Calculated properties

Within DFT (PBEsol), PdPtNa₄C₄ [P3̄m1, no. 164] (remark: doubtful) is found to have a m_h* (harmonic average over directions) of 0.627 m0.
TaAlCa₂O₆ [I4/m, no. 87] was studied in DFT-LDA, where its volume equals 10.8 Å³ per atom.
Within AM05, Cr₃Zr₄N₇ [C2/m, no. 12] is found to have a net spin moment of 0.51 Bohr magnetons per atom.
Zn₅C₂Te [P6̄2m, no. 189] (under biaxial strain of -2% in the (0001) plane) was studied in DFT (PBE), where its volume equals 16.5 Å³ per atom.